Calculated properties

Q: What does ωB97M-V//ωB97X-D3(BJ) give for gas-phase ligand exchange between MoOF4 and SiH2I2 to form MoOF3I and SiH2FI (remark: not checked against measurements; part of the path wasn't followed, so the barrier may be higher)?
A: The transition-state enthalpy at 298 K (relative to the separated reactants, singlet path) is 42.7 kJ/mol.

Task: estimate the r2SCAN-D4//ωB97X-D3(BJ) (ωB97X-V for some structures) result for the gas-phase ligand exchange WHF5 + BH3 → WH2F4 + BH2F (remark: not checked against measurements).
Answer: transition-state enthalpy at 298 K (relative to the separated reactants, singlet path, step 2 of 2) -52.3 kJ/mol

Q: What does r2SCAN-D4//ωB97X-D3(BJ) give for the gas-phase protolysis IrF6 + PH3 → Ir(PH2)F5 + HF (remark: the same calculation in ωB97M-V missed its lab check on activation energies; strong spin-orbit coupling is left out)?
A: The transition-state enthalpy at 298 K (relative to the separated reactants, quartet path, step 1 of 2) is 13.1 kJ/mol.

Task: estimate the PBE0-D3(BJ)//ωB97X-D3(BJ) result for gas-phase ligand exchange between SiH(OCH3)3 and SiH4 to form SiH2(OCH3)2 and SiH3OCH3 (remark: not checked against measurements; part of the path wasn't followed, so the barrier may be higher).
Answer: transition-state enthalpy at 298 K (relative to the separated reactants, singlet path) 94.2 kJ/mol

Task: estimate the CCSD(T)//ωB97X-D3(BJ) result for the reaction of Pt(CH2CHCH2)2 with HI to form Pt(CH2CHCH2)I and CH3CHCH2 in the gas phase (remark: the same calculation in ωB97M-V missed its lab check on activation energies; its basis overbinds saddles with such heavy atoms, so the barrier is probably too low).
Answer: transition-state enthalpy at 298 K (relative to the separated reactants, singlet path, step 2 of 2) -6.3 kJ/mol

Task: estimate the PW6B95-D3(BJ)//ωB97X-D3(BJ) result for the gas-phase ligand exchange InCl3 + SiF4 → InCl2F + SiClF3 (remark: not checked against measurements; the saddle lies below the separated products; part of the path wasn't followed, so the barrier may be higher).
Answer: transition-state enthalpy at 298 K (relative to the separated reactants, singlet path) 57.0 kJ/mol

Task: estimate the r2SCAN-D4//ωB97X-D3(BJ) result for the gas-phase ligand exchange Pt(CH3)3Cp + Zn(C2H5)2 → Pt(C2H5)(CH3)2Cp + Zn(C2H5)(CH3) (remark: not checked against measurements; DFT didn't confirm the whole path; part of the path wasn't followed, so the barrier may be higher).
Answer: transition-state enthalpy at 298 K (relative to the separated reactants, singlet path, step 2 of 2) 83.8 kJ/mol

Q: What does CCSD(T)//ωB97X-D3(BJ) give for the gas-phase silylation reaction IrCl(CO)3 + SiH2Cl2 → Ir(SiHCl2)(CO)3 + HCl (remark: not checked against measurements; its basis overbinds saddles with such heavy atoms, so the barrier is probably too low)?
A: The transition-state enthalpy at 298 K (relative to the separated reactants, singlet path, step 1 of 2) is 17.4 kJ/mol.

Q: What does ωB97M-V//ωB97X-D3(BJ) give for the gas-phase oxidative addition Ir(C2H4)Cp + CH4 → IrH(C2H4)(CH3)Cp (remark: this method missed its lab check on activation energies)?
A: The transition-state enthalpy at 298 K (relative to the separated reactants, singlet path, step 2 of 2) is -31.7 kJ/mol.

Task: estimate the ωB97M-V//ωB97X-D3(BJ) result for the reaction of Ta(OH)2Br3 with H2O to form Ta(OH)3Br2 and HBr in the gas phase (remark: this method missed its lab check on activation energies; a lower saddle may exist).
Answer: transition-state enthalpy at 298 K (relative to the separated reactants, singlet path, step 1 of 2) -9.1 kJ/mol

Q: What does r2SCAN-D4//ωB97X-D3(BJ) give for the gas-phase oxygen transfer Rh(MeCp) + N2O → RhO(MeCp) + N2 (remark: the same calculation in ωB97M-V missed its lab check on activation energies; spin-contaminated; part of the path wasn't followed, so the barrier may be higher; a far lower saddle may exist)?
A: The transition-state enthalpy at 298 K (relative to the separated reactants, singlet path) is -38.1 kJ/mol.

Q: What does ωB97M-V//ωB97X-D3(BJ) give for the oxidative addition IrCl3(g) + N2H4(g) → Ir(NH2)2Cl3(g) (remark: this method missed its lab check on activation energies; DFT didn't confirm the whole path; part of the path wasn't followed, so the barrier may be higher; strong spin-orbit coupling is left out)?
A: The transition-state enthalpy at 298 K (relative to the separated reactants, singlet path, step 2 of 2) is -156.5 kJ/mol.

Q: What does PBE0-D3(BJ)//ωB97X-D3(BJ) give for the gas-phase silylation reaction IrCl(CO)3 + Si2Cl6 → Ir(SiCl3)(CO)3 + SiCl4 (remark: not checked against measurements)?
A: The transition-state enthalpy at 298 K (relative to the separated reactants, singlet path, step 1 of 2) is 95.6 kJ/mol.

Task: estimate the PBE0-D3(BJ)//ωB97X-D3(BJ) result for the gas-phase ligand exchange TaBr5 + BCl3 → TaBr4Cl + BBrCl2 (remark: not checked against measurements).
Answer: transition-state enthalpy at 298 K (relative to the separated reactants, singlet path, step 1 of 2) -0.5 kJ/mol

Q: What does PBE0-D3(BJ)//ωB97X-D3(BJ) give for the gas-phase reaction RuCp2 + Si(OH)(OSiH3)3 → RuCp(OH) + Si(OSiH3)3(cyclo[CHCHCHCHCH]) (second reactant: a molecular model of a lone silanol; surface modeled: silica) (remark: not checked against measurements; another of the model's groups binds in the highest saddle, which may lie too low)?
A: The transition-state enthalpy at 298 K (relative to the separated reactants, singlet path, step 2 of 2) is 263.9 kJ/mol.

Q: What does PW6B95-D3(BJ)//ωB97X-D3(BJ) give for the gas-phase protolysis Ru(CH3)Cp(CO)2 + CH3OH → Ru(CH3O)Cp(CO)2 + CH4 (remark: the same calculation in ωB97M-V missed its lab check on activation energies)?
A: The transition-state enthalpy at 298 K (relative to the separated reactants, singlet path, step 1 of 2) is 158.3 kJ/mol.

Q: What does ωB97M-V//ωB97X-D3(BJ) give for gas-phase ligand exchange between WBr5 and BCl3 to form WBr4Cl and BBrCl2 (remark: not checked against measurements; strong spin-orbit coupling is left out)?
A: The transition-state enthalpy at 298 K (relative to the separated reactants, doublet path, step 1 of 2) is 5.7 kJ/mol.

Task: estimate the r2SCAN-D4//ωB97X-D3(BJ) result for the gas-phase protolysis W(NH2)2Cl4 + NH3 → W(NH2)3Cl3 + HCl (remark: the same calculation in ωB97M-V missed its lab check on activation energies).
Answer: transition-state enthalpy at 298 K (relative to the separated reactants, singlet path, step 1 of 2) 18.6 kJ/mol

Task: estimate the r2SCAN-D4//ωB97X-D3(BJ) result for the gas-phase protolysis MoCp2Cl2 + N2H4 → Mo(NH2NH)CpCl2 + CpH (remark: the same calculation in ωB97M-V missed its lab check on activation energies; a far lower saddle may exist).
Answer: transition-state enthalpy at 298 K (relative to the separated reactants, triplet path, step 2 of 2) 32.2 kJ/mol

Task: estimate the ωB97M-V//ωB97X-D3(BJ) result for the reaction of Pt(OH)F5 with H2O to form Pt(OH)2F4 and HF in the gas phase (remark: this method missed its lab check on activation energies; strong spin-orbit coupling is left out).
Answer: transition-state enthalpy at 298 K (relative to the separated reactants, triplet path, step 1 of 2) 9.9 kJ/mol

Q: What does PW6B95-D3(BJ)//ωB97X-D3(BJ) give for the gas-phase reaction MoH2Cp2 + Si(CH3)(OSiH3)3 → MoH2(CH3)Cp + Si(OSiH3)3(cyclo[CHCHCHCHCH]) (second reactant: a molecular model of a methyl; surface modeled: a low-k organosilicate) (remark: not checked against measurements)?
A: The transition-state enthalpy at 298 K (relative to the separated reactants, singlet path, step 1 of 2) is 316.0 kJ/mol.

Task: estimate the ωB97M-V//ωB97X-D3(BJ) result for the gas-phase reaction Ru(C2H5)Cp(CO)2 + Si(NH2)4 → Ru(C2H5)(NH2)(CO)2 + Si(NH2)3(cyclo[CHCHCHCHCH]) (second reactant: a molecular model of an amino group; surface modeled: silicon nitride) (remark: not checked against measurements; another of the model's groups binds in the highest saddle, which may lie too low).
Answer: transition-state enthalpy at 298 K (relative to the separated reactants, singlet path, step 2 of 2) 146.5 kJ/mol

Q: What does PBE0-D3(BJ)//ωB97X-D3(BJ) give for the gas-phase ligand exchange Cu(dmap)2 + SiH2I2 → Cu(dmap)I + SiH2IOCH(CH2N(CH3)2)(CH3) (dmap: 1-dimethylamino-2-propoxide) (remark: not checked against measurements; part of the path wasn't followed, so the barrier may be higher)?
A: The transition-state enthalpy at 298 K (relative to the separated reactants, doublet path) is -60.0 kJ/mol.

Task: estimate the ωB97M-V//ωB97X-D3(BJ) result for the reaction of Mo(CH2CHCH2)4 with HCl to form Mo(CH2CHCH2)3Cl and CH3CHCH2 in the gas phase (remark: this method missed its lab check on activation energies).
Answer: transition-state enthalpy at 298 K (relative to the separated reactants, singlet path, step 1 of 2) 86.4 kJ/mol

Task: estimate the PBE0-D3(BJ)//ωB97X-D3(BJ) result for the insertion reaction HfF4 + SiF2 → Hf(SiF3)F3 in the gas phase (remark: the same calculation in ωB97M-V missed its lab check on activation energies; a lower saddle may exist; part of the path wasn't followed, so the barrier may be higher; a far lower saddle may exist).
Answer: transition-state enthalpy at 298 K (relative to the separated reactants, singlet path, step 2 of 2) -5.9 kJ/mol

Q: What does PBE0-D3(BJ)//ωB97X-D3(BJ) give for the gas-phase protolysis of Ir(hfac)(CO)2 by HI to IrI(CO)2 + H(hfac) (Hhfac: hexafluoroacetylacetone (enol), hfac: hexafluoroacetylacetonate) (remark: the same calculation in ωB97M-V missed its lab check on activation energies; a far lower saddle may exist)?
A: The transition-state enthalpy at 298 K (relative to the separated reactants, singlet path, step 2 of 2) is 16.7 kJ/mol.

Task: estimate the PW6B95-D3(BJ)//ωB97X-D3(BJ) result for gas-phase ligand exchange between Co(CH2CHCH2)(CO)3 and TiCl4 to form CoCl(CO)3 and Ti(CH2CHCH2)Cl3 (remark: not checked against measurements).
Answer: transition-state enthalpy at 298 K (relative to the separated reactants, triplet path, step 1 of 2) 82.7 kJ/mol

Q: What does PW6B95-D3(BJ)//ωB97X-D3(BJ) give for the insertion reaction CuI + SiCl2 → Cu(SiCl2I) in the gas phase (remark: the same calculation in ωB97M-V missed its lab check on activation energies)?
A: The transition-state enthalpy at 298 K (relative to the separated reactants, singlet path, step 2 of 2) is -104.9 kJ/mol.

Task: estimate the ωB97M-V//ωB97X-D3(BJ) result for the gas-phase ligand exchange Ni(Me-amd)2 + BH3 → NiH(Me-amd) + BH2N(C(CH3)(NCH3))(CH3) (Me-amd: N,N'-dimethylacetamidinate) (remark: not checked against measurements; spin-contaminated).
Answer: transition-state enthalpy at 298 K (relative to the separated reactants, singlet path, step 1 of 2) -121.1 kJ/mol

Q: What does ωB97M-V//ωB97X-D3(BJ) give for the gas-phase ligand exchange Co(EtCp)2 + AlH3 → CoH(EtCp) + AlH2(EtCp) (remark: not checked against measurements)?
A: The transition-state enthalpy at 298 K (relative to the separated reactants, quartet path, step 1 of 2) is -11.7 kJ/mol.

Q: What does ωB97M-V//ωB97X-D3(BJ) give for Si(OCH3)4 + SiH3N(CH3)2 → Si(N(CH3)2)(OCH3)3 + SiH3OCH3 (ligand exchange, gas phase) (remark: not checked against measurements)?
A: The transition-state enthalpy at 298 K (relative to the separated reactants, singlet path, step 2 of 2) is 24.4 kJ/mol.

Q: What does PW6B95-D3(BJ)//ωB97X-D3(BJ) give for the gas-phase addition MoO2(acac)2 + BCl3 → MoO(BCl2O)(acac)2Cl (acac: acetylacetonate) (remark: not checked against measurements)?
A: The transition-state enthalpy at 298 K (relative to the separated reactants, singlet path, step 1 of 2) is -10.1 kJ/mol.